Calculated properties

| compound | case | method | remark | result |
|---|---|---|---|---|
| hydroxylated monoclinic HfO2(-111), with 2.3 terminal OH and 2.3 bridging OH per nm² | loss peak (mostly the O-H stretch of hydrogen-bonded OH bonded to two Hf) in the infrared difference spectrum (after less before, reacting groups only, field normal to the surface, 20 cm-1 line width) of the step OH* + EtSH → SEt* + H2O, 1.3 nm² cell | r2SCAN+rVV10 | not checked against measurements; the product may have lower forms | equivalent single-line IR intensity of the bleach (peak-height basis, per cell) 71 km/mol |
| Pt cluster with 6 atoms on Pt(111) | lowest form found, unreacted with the surface | PBEsol | the same calculation in r2SCAN+rVV10 missed its lab check; a larger cell may hold a lower, longer shape | average adatom–adatom binding energy per atom of the cluster, isolated-adatom reference (positive = attractive) 0.68 eV; ΔE for detaching one adatom to infinite separation on the surface 1.21 eV; per-atom energy with the bulk metal as zero 0.74 eV; binding energy relative to separate adsorbed clusters of 4 and 2 atoms (positive if bound) 1.83 eV; binding energy relative to separate adsorbed clusters of 3 and 3 atoms (positive if bound) 1.58 eV |
| p(2×2)-O/Ir(111) (0.25 ML, fcc hollow) | C atom (in C10H10Co2O4; bonded to O and Co, and to Ir of the surface) of reacted dicobalt hexacarbonyl tert-butylacetylene (split into C10H10Co2O4 (on Ir), CO (on Ir and O) and CO2 (with O from the slab, with no bond to the surface)), coverage 0.98 per nm² | PBEsol ΔSCF on r2SCAN+rVV10 geometries | not checked against measurements; other products may be lower | core-level C 1s binding-energy shift (relative to C bonded to O and Co in gaseous CCTBA, after adding the adsorbate-free surface's work function) -1.70 eV |
| gaseous Al2(OSiMe3)2Cl4 in the saturated vapor over solid Al2(OSiMe3)2Cl4 | molecular crystal, space group P21/c, 2 formula units per primitive cell | PBE0-D4//rev-vdW-DF2 | the same calculation in rev-vdW-DF2 missed its lab check on differences between like compounds; melting and decomposition are ignored; this method overstates metal-organics' vapor pressures, on average over tenfold | gas-phase mole fraction at the 1 Torr saturation temperature 1 |